First-principles data

Zn5S2Se2Te [I-4m2], (100) face, 8.1 Å thick
functional: PBE
mean distance to the nearest neighbour: 2.394 Å
distance between the film's outermost nuclei: 6.885 Å
shortest distance between two atoms: 2.300 Å

In2Ga3As5 [Cm], (010) face, 4.1 Å thick
functional: HSE06
electron affinity: 3.3 eV

Hg3Al2S6 [R3], Sn atom occupying an Al lattice site (site 1 of 2), 1 of 6 replaced
functional: PBEsol
remark: doubtful
net spin moment of the cell: 0.343 μB
largest spin moment on one atom: 0.067 μB

NbMoS2Se2 [P3m1], neutral vacant S site (next to 3 Mo), supercell size: 24 atoms, reference: pure elements
functional: PBE+D3(BJ)
formation energy: 3.6 eV

Pd3PtS4 [Fmmm]
functional: PBEsol
shear modulus (Hill average): 23.28 GPa
Young's modulus (Hill average): 65.68 GPa
highest zone-centre vibration of the computed cell: 431.7 cm⁻¹
energy of mixing from PtS and PdS in the P42/mmc structure: -0.825 meV/atom
Poisson's ratio (Hill average): 0.411
longitudinal speed of sound in a polycrystal: 4.596 km/s

NbSi7C8 [P3m1], Ga atom occupying a Si lattice site (site 6 of 7), 14.3% Ga doping
functional: RPBE
density of states within about 0.4 eV of the Fermi level: 0.155 states/eV per atom

BaSrZrSnO6 [I4/mmm]
functional: PBEsol
volume: 14 Å³/atom

Ta5Nb [P2/m], (100) surface, 11.4 Å film
functional: r²SCAN
work function: 4.0 eV

Si3Ge2Sn [Imm2], neutral antisite Si on the Sn sublattice, 30-atom host supercell
functional: PBEsol
calculated widest gap near the Fermi level: 0.270 eV
calculated gap between filled and empty levels: 0.270 eV

CdCl2, atomically thin sheet, +0.8% in-plane biaxial strain
functional: PBEsol
ionization potential: 7.9 eV

In6Al2N7As [Cm], Pb atom occupying an In lattice site (site 5 of 6), 1 of 12 replaced
functional: r²SCAN
remark: doubtful: it includes the strain energy of another functional's geometry
substitution energy: 2.3 eV

SrSnO2 [P21/m]
functional: PET-OMAD-S (machine-learned potential)
volume: 20 Å³/atom